orthorhombic Cd2GeAs4 [#62], Mn dopant on a Ge site, 1 of 4 replaced by optB88-vdW (remark: doubtful: it includes the strain energy of another functional's geometry) -> substitution energy 1.11 eV
Pd-Ni compound Pd2Ni, (001) thin film, approx. thickness: 12 Å, orientation: {110} (parent cubic basis), substitution: Rh for outermost Pd by HSE06 -> calculated E_gap 0.00 eV
orthorhombic Ti-Mn-Pt compound TiMn2Pt3(010) slab [#65], 17.7 Å thick film by PBEsol (remark: not the ground state) -> magnetic moment 1.19 Bohr magnetons per atom
rhombohedral platinum sulfide PtS2 [#166], 2D form, 2-layer slab by LDA -> harmonic average of the effective mass of holes over crystal directions 0.727 m0
Heusler TiCo2Al [#225], In dopant on an Al site, 1 of 8 replaced by r2SCAN -> cell length a 5.831 angstrom, ⟨d⟩ from the doped site to its 8 NNs 2.599 angstrom, per-atom volume change ΔV/V0 1.657 %
Ca3Ag2 [P4/mbm], (101) surface, 11.4 Å film by HSE12s -> mean density of states in a window of roughly ±0.2 eV centred on EF 0.601 states/eV per atom
orthorhombic Ag-Cu-Ni-Sn compound Ag2Cu3NiSn2 [#25], neutral Cu-on-Sn antisite defect (site 1 of 2), relative to the pure elements, supercell of 32 atoms by PBEsol -> formation energy E_f 0.69 eV
cubic zirconium zinc nitride Zr3Zn3N [#227] by rVV10 (remark: doubtful: it includes the strain energy of another functional's geometry) -> E_form -0.76 eV per atom
AlGa2Si3P3 [Cm] by BEEF-vdW -> calculated E_gap 1.27 eV
rhombohedral Sr2AuO2Cl [#166] by PBEsol -> calculated E_gap 2.54 eV
tetragonal V-W compound V8W(101) slab [#139], 8.5 Å thick film by MACE-MPA-0 (machine-learned potential) -> E_surf 2.80 J/m^2
triclinic AlGa4N3As2 [#1] by PET-OMat-S+D3(BJ) (machine-learned potential) -> E_form -0.39 eV per atom